Simulation summary

At the LAK ΔSCF on r2SCAN geometries level, an O atom (neighbours Ga at 1.87 Å (which has 4 O), Ga at 1.89 Å (4 O), Ga at 1.93 Å (4 O); 1.67 Å from the defect) at an O vacancy (charge +2; the missing O was bonded to 1 In and 2 Ga; nearest metals Ga at 2.0 Å, Ga at 2.1 Å, In at 2.2 Å, Ga at 3.3 Å and Ga at 3.5 Å) in amorphous In-Ga oxide (In:Ga = 1:2) (remark: not checked against measurements; a learned potential made the glass; without the cell's charged background, about 0.2 eV higher per unit of positive charge) shows a XPS chemical shift ΔE_b of the O 1s level relative to its mean in the defect-free film of 1.14 eV. At the r2SCAN ΔSCF on HSE06 geometries level, an O atom (bonded to 1 Si at 1.66 Å and 1 Al at 1.70 Å with an angle of 148°; 3.3 Å from the defect's centre; 1.2 Å into the amorphous Al2SiO5 from the interface at the N face (000-1) of GaN) at an N dangling bond (backed by three Ga) with O in place of the N (charge 0; 1.2 Å into the GaN from the interface at the N face (000-1) of GaN) in a stack of Al2SiO5/GaN(0001) (remark: atoms' shifts narrowly missed their lab check; one small model of the interface) shows an O 1s binding energy shift with respect to the same atom without the defect of -0.07 eV.